With PBEsol+U, we obtain for UAg₂F₆ [P6̄2m, hexagonal] a net magnetic moment of 0.22 μB per atom.
With LDA, we obtain for InKP₂S₇ [C2, monoclinic] (remark: doubtful) a hole mass (harmonic mean over directions) of 1.139 m_e.
With r²SCAN, we obtain for Co₂Nb₂GeSi [Pmc2₁, orthorhombic] a density of 8.261 g/cm³, a mean distance to the nearest neighbour of 2.405 Å, a lattice constant a of 3.677 Å, a lattice constant b of 7.059 Å, a lattice constant c of 6.263 Å and a mean distance from the Co site to its 4 nearest neighbours of 2.335 Å.
Calculations on RuPt2NiAl4 [Cmmm] (+1% biaxial strain in the (010) plane) with r²SCAN yield a lattice constant a of 5.796 Å, a lattice constant b of 11.97 Å, a lattice constant c of 3.101 Å, a density of 10.15 g/cm³, a mean distance to the nearest neighbour of 2.560 Å and a shortest distance from Ru to its first shell of neighbours of 2.562 Å.
Calculations on Al₃TaTi₂ [Cmmm, orthorhombic] (-1.2% uniaxial strain along [100]) with r²SCAN yield a lattice constant a of 3.939 Å, a lattice constant b of 12.00 Å, a lattice constant c of 4.089 Å, a density of 6.147 g/cm³, a mean distance to the nearest neighbour of 2.800 Å and a shortest distance from Ta to its first shell of neighbours of 2.801 Å.
Calculations on In₂AgSn₂Co₃ [R3m, rhombohedral] with BEEF-vdW yield a net magnetic moment of 0.15 μB per atom.
Calculations on Sn₂In₄Ag₂Au₃Cu [Pmm2, orthorhombic] with vdW-DF-C09 (remark: doubtful: it includes the strain energy of another functional's geometry) yield a formation energy of 0.00 eV per atom.
With PET-MAD-S 1.6 (machine-learned potential), we obtain for MoZr₃C₄ [R3̄m, rhombohedral] a shear modulus (Hill average) of 155.2 GPa, a Young's modulus (Hill average) of 379.7 GPa, an elastic constant C11 of 432.7 GPa, an elastic constant C12 of 130.0 GPa, an elastic constant C13 of 134.4 GPa and an elastic constant C33 of 396.1 GPa.
Experiment gives CuInS2 (chalcopyrite, I-42d) a bulk modulus of 71.1 GPa. Calculations on CuAu-ordered copper indium disulfide with PET-OMat-S (machine-learned potential) yield a bulk modulus of 65 GPa.
With r²SCAN, we obtain for PbGe₄Se₅ [Immm, orthorhombic] a volume of 23.8 Å³ per atom.
With PBEsol, we obtain for Bi₂FeNaO₆ [R3, rhombohedral] a density of states within about 0.2 eV of the Fermi level of 0.310 states/eV per atom, a spin polarisation near the Fermi level of 69.03 % and a largest spin moment on one atom of 3.834 μB.
With OFR2, we obtain for Al₆W₂Mo [C222, orthorhombic] a density of states within about 0.2 eV of the Fermi level of 0.710 states/eV per atom.
With r²SCAN, we obtain for PtW₈ [I4/mmm, tetragonal] a density of 19.31 g/cm³, a mean distance to the nearest neighbour of 2.713 Å, a lattice constant a of 9.430 Å, a lattice constant c of 3.222 Å and a mean distance from the W site to its 14 nearest neighbours of 2.925 Å.
With r²SCAN, we obtain for Ga₄V₈BC₃ [R3m, rhombohedral] (-1.6% biaxial strain in the (0001) plane) a calculated band gap of 0.00 eV.
Calculations on 2H-TaTe2 [P63/mmc] with OFR2 yield a density of states within about 0.2 eV of the Fermi level of 0.940 states/eV per atom.
Calculations on Ti₄Sn₃SrO₁₂ [Amm2, orthorhombic] (at 4 GPa) with evGW0@PBEsol yield a calculated smallest direct gap of 3.182 eV.
Calculations on Sn₃Ag₂Au₄ [C2/m, monoclinic] with HSE06 yield a density of states within about 0.2 eV of the Fermi level of 0.259 states/eV per atom.
With DD-r²SCANH, we obtain for hexagonal gadolinium(III) oxide [P3̄m1, trigonal] a largest spin moment on one atom of 6.802 μB.
Calculations on CoMn [Pm3̄m, cubic] with RPA@PBEsol (remark: doubtful: it includes the strain energy of another functional's geometry) yield a formation energy of -0.03 eV per atom.
With HSE06, we obtain for YbLiSe₂ [R3̄m, rhombohedral] (on the lattice of LiYbS2) (remark: 4f levels left out) a calculated band gap of 1.83 eV.
With PET-OMat-S (machine-learned potential), we obtain for Mn₃NbTe₄ [P4̄3m, cubic] a lowest optical phonon at the zone centre (negative if imaginary) of 25.64 cm⁻¹.
In the lab, Pd3Co (phase not stated) shows an ordered moment of 1.92 μB (for Co, neutron diffraction). With MS0, we obtain for Pd₃Co [P4/nmm, tetragonal] a density of states within about 0.2 eV of the Fermi level of 1.219 states/eV per atom, a spin polarisation near the Fermi level of -54.17 % and a largest spin moment on one atom of 2.057 μB.
With PBEsol+DMFT, we obtain for Al₃Fe₂Mn [Cmmm, orthorhombic] (at 8 GPa) a calculated band gap of 0.00 eV.
With DSH, we obtain for C₄H₁₁NO₂Te [Pmn2₁, orthorhombic] a calculated band gap of 6.53 eV.